Simulation summary

- a single Re adatom on W(211): transition-state theory on r2SCAN+rVV10 with PBEsol's prefactor (remark: this method missed its lab check on barriers; the program warned about an electronic state; the slab's magnetism may be an artefact) hop frequency per pathway in the easiest direction at 25 °C 0.00018 s⁻¹, hop frequency per pathway in the easiest direction at 100 °C 0.30 s⁻¹, hop frequency per pathway in the easiest direction at 250 °C 1400 s⁻¹, hop frequency per pathway in the easiest direction at 400 °C 160000 s⁻¹
- single adsorbed Cu atom on Cu(111) surface-alloyed with Mo to 25% of the top layer: transition-state theory on PBEsol (remark: not checked against measurements; the added element's arrangement is assumed) hop frequency per pathway in the easiest direction at 25 °C 7e+08 s⁻¹, hop frequency per pathway in the easiest direction at 100 °C 3.6e+09 s⁻¹, hop frequency per pathway in the easiest direction at 250 °C 2.3e+10 s⁻¹, hop frequency per pathway in the easiest direction at 400 °C 6.6e+10 s⁻¹
- a single Rh adatom on Rh(111) under 1.5% of biaxial tension: transition-state theory on RPBE with PBEsol's prefactor (remark: not checked against measurements; functionals disagree on its spin) hop frequency per pathway in the easiest direction at 25 °C 5.5e+09 s⁻¹, hop frequency per pathway in the easiest direction at 100 °C 1.9e+10 s⁻¹, hop frequency per pathway in the easiest direction at 250 °C 7.9e+10 s⁻¹
- individual Mo atom on the (0001) surface of Ru: transition-state theory on PBEsol with r2SCAN+rVV10's prefactor (remark: the same calculation in r2SCAN+rVV10 missed its lab check on barriers) hop frequency per pathway in the easiest direction at 25 °C 270 s⁻¹, hop frequency per pathway in the easiest direction at 100 °C 28000 s⁻¹, hop frequency per pathway in the easiest direction at 250 °C 5.6e+06 s⁻¹, hop frequency per pathway in the easiest direction at 400 °C 1.1e+08 s⁻¹
- single Ru atom adsorbed on a pseudomorphic Mo bilayer on Ta(110): transition-state theory on PBEsol with r2SCAN+rVV10's prefactor (remark: not checked against measurements; the added element's arrangement is assumed) hop frequency per pathway in the easiest direction at 25 °C 21 s⁻¹, hop frequency per pathway in the easiest direction at 100 °C 3100 s⁻¹, hop frequency per pathway in the easiest direction at 250 °C 950000 s⁻¹, hop frequency per pathway in the easiest direction at 400 °C 2.3e+07 s⁻¹
- a single Mo adatom on Mo(110) with Mn in a quarter of its top layer: transition-state theory on RPBE with PBEsol's prefactor (remark: not checked against measurements; the added element's arrangement is assumed) hop frequency per pathway in the easiest direction at 25 °C 3.6 s⁻¹, hop frequency per pathway in the easiest direction at 100 °C 840 s⁻¹, hop frequency per pathway in the easiest direction at 250 °C 420000 s⁻¹, hop frequency per pathway in the easiest direction at 400 °C 1.3e+07 s⁻¹
- single Cu adatom on one layer of pseudomorphic Ru on Ir(111): transition-state theory on r2SCAN+rVV10 (remark: not checked against measurements; the program warned about an electronic state; the added element's arrangement is assumed) hop frequency per pathway in the easiest direction at 25 °C 8.6e+09 s⁻¹, hop frequency per pathway in the easiest direction at 100 °C 2.6e+10 s⁻¹, hop frequency per pathway in the easiest direction at 250 °C 9.4e+10 s⁻¹
- a single F adatom on Co(0001): transition-state theory on r2SCAN+rVV10 with RPBE's prefactor (remark: this method missed its lab check on barriers) hop frequency per pathway in the easiest direction at 25 °C 5e+07 s⁻¹, hop frequency per pathway in the easiest direction at 100 °C 4.8e+08 s⁻¹, hop frequency per pathway in the easiest direction at 250 °C 6.4e+09 s⁻¹, hop frequency per pathway in the easiest direction at 400 °C 2.7e+10 s⁻¹
- single copper adatom on a bare TiN(100) surface: transition-state theory on RPBE with r2SCAN+rVV10's prefactor (remark: the same calculation in r2SCAN+rVV10 missed its lab check on barriers; the program warned about an electronic state; only a scale, as the barrier is under 3 kT) hop frequency per pathway in the easiest direction at 25 °C 4e+11 s⁻¹, hop frequency per pathway in the easiest direction at 100 °C 5.4e+11 s⁻¹, hop frequency per pathway in the easiest direction at 250 °C 7.6e+11 s⁻¹, hop frequency per pathway in the easiest direction at 400 °C 9.2e+11 s⁻¹
- a single Au adatom on Ag(111): transition-state theory on r2SCAN+rVV10 (remark: this method missed its lab check on barriers) hop frequency per pathway in the easiest direction at 25 °C 5.3e+10 s⁻¹